| Crystal | Symmetry | Case | Method | Mean outward relaxation of the nearest neighbours around the defect [angstrom] | Maximum atomic displacement in the host lattice [angstrom] |
|---|---|---|---|---|---|
| α-diplatinum silicide | - | neutral antisite Pt on the Si sublattice (PtSi), 24-atom simulation cell | PBEsol | 0.114 | 0.132 |
| scandium aluminum nitride Sc₃AlN₄ | C2/m, monoclinic | neutral Sc vacancy (VSc) (site 1 of 2), 32-atom simulation cell | PBEsol | 0.136 | 0.195 |
| tin silicide SnSi₇ | P4̄3m, cubic | neutral Si vacancy (VSi) (next to 4 Si), 32-atom simulation cell | r2SCAN | -0.247 | 0.518 |
| indium gallium arsenide In₃GaAs₄ | P1, triclinic | neutral In vacancy (VIn) (site 3 of 3), 32-atom simulation cell | PBEsol | -0.415 | 0.508 |
| HfNiSi | I-4m2 | neutral Si vacancy, under -0.75% of biaxial strain in the (001) plane (on the ordered crystal's own axes), 24-atom cell | PBE | 0.086 | 0.087 |
| 2H-CuGaO₂ | - | neutral Cu vacancy (VCu), 32-atom simulation cell | PBE | 0.057 | 0.057 |
| W4SSe7 | Pm | neutral Se vacancy (site 3 of 7), 24-atom cell | r²SCAN+rVV10 | -0.068 | 0.088 |
| zirconium tantalum carbide ZrTa₂C₃ | P3̄m1, trigonal | neutral antisite Ta on the Zr sublattice (TaZr), 24-atom simulation cell | PBEsol | -0.047 | 0.047 |
| tantalum tungsten silicide TaW₂Si₆ | C2/m, monoclinic | neutral Si vacancy (VSi) (next to 5 Si and 5 W), 27-atom simulation cell | r2SCAN | -0.019 | 0.119 |
| HfRu | Cmmm | neutral Hf vacancy, under -2% of biaxial strain in the (110) plane, 32-atom cell | PBEsol | -0.024 | 0.124 |
| hafnium ruthenium phosphide HfRuP | P31m, trigonal | neutral P vacancy (VP) (next to 6 Hf and 3 Ru), 27-atom simulation cell | r2SCAN | -0.079 | 0.220 |
| GeSi₅N₈ | Pm, monoclinic | neutral N vacancy (VN) (site 6 of 8), 28-atom simulation cell | PBE | -0.032 | 0.046 |
| AlGa₃P₂Sb₂ | Cm, monoclinic | neutral Al vacancy (VAl), 32-atom simulation cell | r2SCAN | -0.140 | 0.385 |
| platinum zinc phosphide Pt₅ZnP | P4/mmm, tetragonal | neutral antisite Zn on the P sublattice (ZnP), 28-atom simulation cell | PBE | 0.068 | 0.071 |
| cobalt hafnium silicide Co₂HfSi₂ | I4/mmm, tetragonal | neutral Si vacancy (VSi), biaxially strained by -1.5% in the (001) plane (ordered-cell indices), supercell of 25 atoms | PBE | -0.149 | 0.197 |
| CrN (chromium(III) nitride) | I4/mmm, tetragonal | neutral N vacancy (VN), 32-atom simulation cell | LDA | -0.070 | 0.084 |
| InBP₂ | R3m, rhombohedral | neutral In vacancy (VIn), 28-atom simulation cell | LDA | -0.406 | 0.595 |
| AlB2-type yttrium diboride | P6/mmm, hexagonal | neutral B vacancy (VB), 24-atom simulation cell | PBE | 0.312 | 0.312 |
| W₃NbS₅Se₃ | Cm, monoclinic | neutral antisite S on the Se sublattice (SSe) (next to 3 W), 24-atom simulation cell | PBE+D3(BJ) | -0.025 | 0.036 |
| Sr2TiNbO6 | Fm-3m | neutral O vacancy, 30-atom cell | PBEsol | 0.003 | 0.089 |
| calcium gallium phosphide CaGa₂P₂ | P6₃/mmc, hexagonal | neutral Ca vacancy (VCa), 30-atom simulation cell | PBE | 0.038 | 0.061 |
| Zn₂TeSe | P4̄m2, tetragonal | neutral antisite Zn on the Te sublattice (ZnTe), 32-atom simulation cell | PBEsol | -0.211 | 0.656 |
| MgZnSi2N4 | Pc | neutral Zn-on-Mg antisite, 32-atom cell | PBEsol | -0.027 | 0.044 |
| intermetallic AuInGa | F4̄3m, cubic | neutral In vacancy (VIn), 24-atom simulation cell | PBEsol | -0.098 | 0.098 |